Computed values

crystal & system & method & remark & result \\
\hline
pair of neutral Na and Rb atoms in vacuum & lowest electronic state found, relative to the separated-atom limit & scalar-relativistic PBE0 & not checked against measurements & pair interaction energy at an interatomic distance of 3 Å -0.332 eV \\
pair of neutral Ti and Sr atoms in vacuum & lowest electronic state found, relative to the separated-atom limit & scalar-relativistic LDA & not checked against measurements & pair interaction energy at an interatomic distance of 1.2 Å 53.06 eV; pair interaction energy at an interatomic distance of 1.3 Å 34.66 eV; pair interaction energy at an interatomic distance of 1.4 Å 22.50 eV; pair interaction energy at an interatomic distance of 1.5 Å 14.39 eV; pair interaction energy at an interatomic distance of 1.6 Å 9.023 eV; pair interaction energy at an interatomic distance of 1.8 Å 3.299 eV \\
pair of neutral Ti and Hf atoms in vacuum & lowest electronic state found, relative to the separated-atom limit & scalar-relativistic LDA & not checked against measurements & pair interaction energy at an interatomic distance of 0.3 Å 8884.1 eV; pair interaction energy at an interatomic distance of 0.35 Å 5910.6 eV; pair interaction energy at an interatomic distance of 0.4 Å 4027.4 eV; pair interaction energy at an interatomic distance of 0.45 Å 2796.6 eV; pair interaction energy at an interatomic distance of 0.5 Å 1991.3 eV; pair interaction energy at an interatomic distance of 0.6 Å 1079.3 eV \\
pair of neutral B and Si atoms in vacuum & lowest electronic state found, relative to the separated-atom limit & scalar-relativistic MP2 & not checked against measurements; less sure, as one determinant describes the pair poorly & pair interaction energy at an interatomic distance of 1.4 Å 1.596 eV \\
pair of neutral Be and Mg atoms in vacuum & lowest electronic state found, relative to the separated-atom limit & scalar-relativistic ωB97M-V & not checked against measurements & pair interaction energy at an interatomic distance of 0.05 Å 9946.2 eV; pair interaction energy at an interatomic distance of 0.07 Å 6379.7 eV; pair interaction energy at an interatomic distance of 0.1 Å 3828.2 eV; pair interaction energy at an interatomic distance of 0.125 Å 2698.7 eV; pair interaction energy at an interatomic distance of 0.15 Å 1987.6 eV; pair interaction energy at an interatomic distance of 0.2 Å 1186.7 eV \\
pair of neutral Br and La atoms in vacuum & lowest electronic state found, relative to the separated-atom limit & scalar-relativistic CCSD(T) & not checked against measurements & pair interaction energy at an interatomic distance of 1.8 Å 8.998 eV; pair interaction energy at an interatomic distance of 2 Å 1.358 eV; pair interaction energy at an interatomic distance of 2.2 Å -2.346 eV; pair interaction energy at an interatomic distance of 2.4 Å -3.980 eV \\
an isolated pair of neutral Tc and Hf atoms & lowest electronic state found, relative to the separate atoms & scalar-relativistic r2SCAN & not checked against measurements & pair interaction energy at an interatomic distance of 0.35 Å 10340.3 eV; pair interaction energy at an interatomic distance of 0.4 Å 7073.0 eV; pair interaction energy at an interatomic distance of 0.45 Å 4946.3 eV; pair interaction energy at an interatomic distance of 0.5 Å 3470.7 eV; pair interaction energy at an interatomic distance of 0.6 Å 1820.1 eV; pair interaction energy at an interatomic distance of 0.7 Å 1029.1 eV \\
pair of neutral Ca and Cs atoms in vacuum & lowest electronic state found, relative to the separated-atom limit & scalar-relativistic LDA & not checked against measurements & pair interaction energy at an interatomic distance of 0.6 Å 1048.8 eV; pair interaction energy at an interatomic distance of 0.7 Å 631.0 eV; pair interaction energy at an interatomic distance of 0.8 Å 406.9 eV; pair interaction energy at an interatomic distance of 0.9 Å 275.7 eV; pair interaction energy at an interatomic distance of 1 Å 190.9 eV; pair interaction energy at an interatomic distance of 1.1 Å 131.8 eV \\
an isolated pair of neutral F and Ni atoms & lowest electronic state found, relative to the separate atoms & scalar-relativistic r2SCAN & not checked against measurements & pair interaction energy at an interatomic distance of 0.125 Å 12017.7 eV; pair interaction energy at an interatomic distance of 0.15 Å 8657.5 eV; pair interaction energy at an interatomic distance of 0.2 Å 4903.0 eV; pair interaction energy at an interatomic distance of 0.25 Å 3055.5 eV; pair interaction energy at an interatomic distance of 0.3 Å 2050.8 eV; pair interaction energy at an interatomic distance of 0.35 Å 1417.6 eV \\
pair of neutral As and Kr atoms in vacuum & lowest electronic state found, relative to the separated-atom limit & scalar-relativistic r2SCAN & not checked against measurements & pair interaction energy at an interatomic distance of 0.7 Å 601.1 eV; pair interaction energy at an interatomic distance of 0.8 Å 357.2 eV; pair interaction energy at an interatomic distance of 0.9 Å 225.7 eV; pair interaction energy at an interatomic distance of 1 Å 148.8 eV; pair interaction energy at an interatomic distance of 1.1 Å 100.3 eV; pair interaction energy at an interatomic distance of 1.2 Å 68.09 eV \\
pair of neutral Cu and Zr atoms in vacuum & lowest electronic state found, relative to the separated-atom limit & scalar-relativistic ωB97M-V & not checked against measurements & pair interaction energy at an interatomic distance of 1.2 Å 44.94 eV; pair interaction energy at an interatomic distance of 1.3 Å 28.12 eV; pair interaction energy at an interatomic distance of 1.4 Å 17.56 eV; pair interaction energy at an interatomic distance of 1.5 Å 10.91 eV; pair interaction energy at an interatomic distance of 1.6 Å 6.687 eV; pair interaction energy at an interatomic distance of 1.8 Å 2.176 eV \\
pair of neutral Co and Cs atoms in vacuum & lowest electronic state found, relative to the separated-atom limit & scalar-relativistic CCSD(T) & not checked against measurements; less sure, as one determinant describes the pair poorly & pair interaction energy at an interatomic distance of 1.8 Å 4.257 eV; pair interaction energy at an interatomic distance of 2 Å 1.638 eV \\
pair of neutral Rb and Au atoms in vacuum & lowest electronic state found, relative to the separated-atom limit & scalar-relativistic ωB97M-V & not checked against measurements & pair interaction energy at an interatomic distance of 1.4 Å 42.45 eV; pair interaction energy at an interatomic distance of 1.5 Å 27.71 eV; pair interaction energy at an interatomic distance of 1.6 Å 18.00 eV; pair interaction energy at an interatomic distance of 1.8 Å 7.246 eV; pair interaction energy at an interatomic distance of 2 Å 2.294 eV; pair interaction energy at an interatomic distance of 2.2 Å -0.145 eV \\
an isolated pair of neutral In and Pt atoms & lowest electronic state found, relative to the separate atoms & scalar-relativistic MP2 & not checked against measurements; lacks spin-orbit coupling, which matters here & pair interaction energy at an interatomic distance of 1.1 Å 196.3 eV; pair interaction energy at an interatomic distance of 1.2 Å 126.5 eV; pair interaction energy at an interatomic distance of 1.3 Å 81.60 eV; pair interaction energy at an interatomic distance of 1.4 Å 51.43 eV; pair interaction energy at an interatomic distance of 1.5 Å 31.49 eV; pair interaction energy at an interatomic distance of 1.6 Å 18.47 eV \\
pair of neutral Mn and Xe atoms in vacuum & lowest electronic state found, relative to the separated-atom limit & scalar-relativistic r2SCAN & not checked against measurements & pair interaction energy at an interatomic distance of 3.5 Å 0.099 eV; pair interaction energy at an interatomic distance of 3.75 Å 0.048 eV \\
an isolated pair of neutral As and Hf atoms & lowest electronic state found, relative to the separate atoms & scalar-relativistic PBE0 & not checked against measurements; lacks spin-orbit coupling, which matters here & pair interaction energy at an interatomic distance of 1 Å 183.3 eV; pair interaction energy at an interatomic distance of 1.1 Å 116.1 eV; pair interaction energy at an interatomic distance of 1.2 Å 74.23 eV; pair interaction energy at an interatomic distance of 1.3 Å 48.01 eV; pair interaction energy at an interatomic distance of 1.4 Å 30.89 eV; pair interaction energy at an interatomic distance of 1.5 Å 19.19 eV \\
pair of neutral Br and Tl atoms in vacuum & lowest electronic state found, relative to the separated-atom limit & scalar-relativistic LDA & not checked against measurements; lacks spin-orbit coupling, which matters here & pair interaction energy at an interatomic distance of 1.8 Å 4.112 eV; pair interaction energy at an interatomic distance of 2 Å -1.202 eV; pair interaction energy at an interatomic distance of 2.2 Å -3.568 eV \\
pair of neutral Zn and Ru atoms in vacuum & lowest electronic state found, relative to the separated-atom limit & scalar-relativistic Hartree-Fock & not checked against measurements & pair interaction energy at an interatomic distance of 0.3 Å 8361.2 eV; pair interaction energy at an interatomic distance of 0.35 Å 5621.2 eV; pair interaction energy at an interatomic distance of 0.4 Å 3889.4 eV; pair interaction energy at an interatomic distance of 0.45 Å 2790.9 eV; pair interaction energy at an interatomic distance of 0.5 Å 2052.7 eV; pair interaction energy at an interatomic distance of 0.6 Å 1071.2 eV \\
pair of neutral Mn and Fe atoms in vacuum & lowest electronic state found, relative to the separated-atom limit & scalar-relativistic PBE0 & not checked against measurements & pair interaction energy at an interatomic distance of 1.8 Å 1.893 eV; pair interaction energy at an interatomic distance of 2 Å 0.365 eV; pair interaction energy at an interatomic distance of 2.2 Å -0.409 eV \\
pair of neutral V and Ga atoms in vacuum & lowest electronic state found, relative to the separated-atom limit & scalar-relativistic MP2 & not checked against measurements; far from CCSD(T), as second order isn't enough & pair interaction energy at an interatomic distance of 1.6 Å 5.381 eV \\
pair of neutral Ne and Sr atoms in vacuum & lowest electronic state found, relative to the separated-atom limit & scalar-relativistic LDA & not checked against measurements & pair interaction energy at an interatomic distance of 0.5 Å 796.9 eV; pair interaction energy at an interatomic distance of 0.6 Å 464.3 eV; pair interaction energy at an interatomic distance of 0.7 Å 272.0 eV; pair interaction energy at an interatomic distance of 0.8 Å 163.3 eV; pair interaction energy at an interatomic distance of 0.9 Å 102.6 eV; pair interaction energy at an interatomic distance of 1 Å 67.23 eV \\
pair of neutral Nb and Rh atoms in vacuum & lowest electronic state found, relative to the separated-atom limit & scalar-relativistic PBE0 & not checked against measurements & pair interaction energy at an interatomic distance of 0.3 Å 10894.4 eV; pair interaction energy at an interatomic distance of 0.35 Å 7450.3 eV; pair interaction energy at an interatomic distance of 0.4 Å 5226.3 eV; pair interaction energy at an interatomic distance of 0.45 Å 3672.5 eV; pair interaction energy at an interatomic distance of 0.5 Å 2663.5 eV; pair interaction energy at an interatomic distance of 0.6 Å 1511.1 eV \\
pair of neutral Ca and Cd atoms in vacuum & lowest electronic state found, relative to the separated-atom limit & scalar-relativistic ωB97M-V & not checked against measurements & pair interaction energy at an interatomic distance of 2 Å 5.401 eV; pair interaction energy at an interatomic distance of 2.2 Å 3.318 eV; pair interaction energy at an interatomic distance of 2.4 Å 1.953 eV; pair interaction energy at an interatomic distance of 2.6 Å 1.091 eV; pair interaction energy at an interatomic distance of 2.8 Å 0.575 eV; pair interaction energy at an interatomic distance of 3 Å 0.271 eV \\
an isolated pair of neutral Li and Cd atoms & lowest electronic state found, relative to the separate atoms & scalar-relativistic Hartree-Fock & not checked against measurements & pair interaction energy at an interatomic distance of 1.4 Å 8.311 eV; pair interaction energy at an interatomic distance of 1.5 Å 6.238 eV; pair interaction energy at an interatomic distance of 1.6 Å 4.752 eV; pair interaction energy at an interatomic distance of 1.8 Å 2.866 eV; pair interaction energy at an interatomic distance of 2 Å 1.682 eV; pair interaction energy at an interatomic distance of 2.2 Å 0.939 eV \\
pair of neutral Ne and W atoms in vacuum & lowest electronic state found, relative to the separated-atom limit & scalar-relativistic ωB97M-V & not checked against measurements; lacks spin-orbit coupling, which matters here & pair interaction energy at an interatomic distance of 2.4 Å 0.466 eV; pair interaction energy at an interatomic distance of 2.6 Å 0.291 eV; pair interaction energy at an interatomic distance of 2.8 Å 0.178 eV; pair interaction energy at an interatomic distance of 3 Å 0.110 eV \\
pair of neutral Rh and Cd atoms in vacuum & lowest electronic state found, relative to the separated-atom limit & scalar-relativistic r2SCAN & not checked against measurements & pair interaction energy at an interatomic distance of 0.8 Å 589.2 eV; pair interaction energy at an interatomic distance of 0.9 Å 360.5 eV; pair interaction energy at an interatomic distance of 1 Å 230.4 eV; pair interaction energy at an interatomic distance of 1.1 Å 149.8 eV; pair interaction energy at an interatomic distance of 1.2 Å 97.96 eV; pair interaction energy at an interatomic distance of 1.3 Å 63.95 eV \\
an isolated pair of neutral P and Ga atoms & lowest electronic state found, relative to the separate atoms & scalar-relativistic CCSD(T) & not checked against measurements & pair interaction energy at an interatomic distance of 0.5 Å 913.4 eV; pair interaction energy at an interatomic distance of 0.6 Å 518.2 eV; pair interaction energy at an interatomic distance of 0.7 Å 290.3 eV; pair interaction energy at an interatomic distance of 0.8 Å 169.3 eV; pair interaction energy at an interatomic distance of 0.9 Å 103.8 eV; pair interaction energy at an interatomic distance of 1 Å 66.15 eV \\
pair of neutral Li and Sb atoms in vacuum & lowest electronic state found, relative to the separated-atom limit & scalar-relativistic ωB97M-V & not checked against measurements & pair interaction energy at an interatomic distance of 0.35 Å 893.5 eV; pair interaction energy at an interatomic distance of 0.4 Å 637.1 eV; pair interaction energy at an interatomic distance of 0.45 Å 470.5 eV; pair interaction energy at an interatomic distance of 0.5 Å 357.8 eV; pair interaction energy at an interatomic distance of 0.6 Å 217.3 eV; pair interaction energy at an interatomic distance of 0.7 Å 133.9 eV \\
an isolated pair of neutral Kr and Ba atoms & lowest electronic state found, relative to the separate atoms & scalar-relativistic PBE0 & not checked against measurements & pair interaction energy at an interatomic distance of 0.35 Å 7871.0 eV; pair interaction energy at an interatomic distance of 0.4 Å 5394.1 eV; pair interaction energy at an interatomic distance of 0.45 Å 3834.2 eV; pair interaction energy at an interatomic distance of 0.5 Å 2830.9 eV; pair interaction energy at an interatomic distance of 0.6 Å 1648.7 eV; pair interaction energy at an interatomic distance of 0.7 Å 984.8 eV \\
pair of neutral Mn and Ta atoms in vacuum & lowest electronic state found, relative to the separated-atom limit & scalar-relativistic MP2 & not checked against measurements & pair interaction energy at an interatomic distance of 0.9 Å 200.8 eV \\
pair of neutral S and Ag atoms in vacuum & lowest electronic state found, relative to the separated-atom limit & scalar-relativistic MP2 & not checked against measurements & pair interaction energy at an interatomic distance of 0.25 Å 8059.6 eV; pair interaction energy at an interatomic distance of 0.3 Å 5359.1 eV; pair interaction energy at an interatomic distance of 0.35 Å 3718.3 eV; pair interaction energy at an interatomic distance of 0.4 Å 2597.9 eV; pair interaction energy at an interatomic distance of 0.45 Å 1862.3 eV; pair interaction energy at an interatomic distance of 0.5 Å 1371.9 eV \\
an isolated pair of neutral Sr and Ag atoms & lowest electronic state found, relative to the separate atoms & scalar-relativistic PBE0 & not checked against measurements & pair interaction energy at an interatomic distance of 0.3 Å 10620.0 eV; pair interaction energy at an interatomic distance of 0.35 Å 7235.7 eV; pair interaction energy at an interatomic distance of 0.4 Å 5115.2 eV; pair interaction energy at an interatomic distance of 0.45 Å 3596.6 eV; pair interaction energy at an interatomic distance of 0.5 Å 2603.7 eV; pair interaction energy at an interatomic distance of 0.6 Å 1479.5 eV \\